First-principles data

| Formula | Symmetry | measured | Method | Result |
|---|---|---|---|---|
| Mo5Mn | P4/mmm | - | DFT-r2SCAN | mean atomic volume 15 Å³ per atom |
| NaGaO2 (sodium gallate) | Pna21 | - | DFT-HSE06 | calculated minimum direct band gap 4.64 eV; calculated E_g^SOC 4.63 eV |
| Ti2NbSi2 | P4/mbm | - | DFT-r2SCAN | shear modulus 110 GPa; elastic modulus (E) 270 GPa |
| AgZnGaTe3 | Cm | - | DFT-r2SCAN | heat of formation -0.4 eV/atom |
| In5P3S3 | Pmm2 | - | r2SCAN+rVV10 | lattice thermal conductivity along the most conductive direction at 300 K (BTE, r2SCAN) 8.42 W/mK |
| BiNi2O4 | Fd-3m | - | DFT-r2SCAN | E_p,mid/E_p,max of the three principal plasma energies 1; total solar absorptance of a smooth, flat surface 75 %; light transmittance τ_v of a layer of thickness 10 nm under daylight illumination 67 %; −ε′/ε″ (633 nm) 0.00; reflectivity at 633 nm 21 %; variation of reflectance R with polarisation at 633 nm 0 points |
| beta-zirconium monosilicide | - | ZrSi (phase not stated): linear thermal expansion coefficient 8.3 10⁻⁶/K | r2SCAN, quasi-harmonic to first order | α_V/3 at 300 K (r2SCAN) 7.5 10⁻⁶/K; average linear thermal expansion coefficient from 300 to 1000 K calculated with r2SCAN 8.3 10⁻⁶/K; mode-averaged Grüneisen parameter at 300 K calculated with the r²SCAN functional 1.59; r2SCAN thermal pressure coefficient at 300 K 3.29 MPa/K |
| enargite-type copper thiophosphate | - | - | DFT-r2SCAN | lattice thermal conductivity κ_a at 300 K from r2SCAN BTE calculations 4.41 W/mK; r2SCAN lattice thermal conductivity κ_L in the b direction at 300 K from the phonon Boltzmann equation 4.12 W/mK; c-axis phonon thermal conductivity κ_ph at T = 300 K (Boltzmann transport equation, r²SCAN meta-GGA) 5.87 W/mK; phonon MFP at 50% of cumulative κ_L at 300 K from the Boltzmann transport equation with r2SCAN 146.8 nm; r2SCAN-BTE orientationally averaged lattice thermal conductivity at 300 K in the isotopically pure limit 4.82 W/mK; 4-phonon to total scattering rate ratio for heat-carrying modes (phonon BTE, r2SCAN, 300 K) 12.7 % |
| Li3AgGe | R3m | - | r2SCAN+rVV10 | incompressibility 45 GPa |
| BeGeAs2 | I-42d | - | DFT-HSE06 | calculated minimum direct band gap 1.69 eV |
| HfTaC2 | R-3m | - | DFT-r2SCAN | heat of formation -0.9 eV/atom |
| perovskite calcium hafnate | - | - | DFT-r2SCAN | electron density-of-states effective mass 0.92 m_0; density of states effective mass of holes m_dh 2.19 m_0; closest approach in energy of the next band to the lowest conduction band in the vicinity of the CBM 0.10 eV; m*_e along the lightest axis 0.71 m_0; heaviest principal electron mass 1.31 m_0; energy of the lowest opposite-spin conduction state above the conduction band minimum 0.00 eV |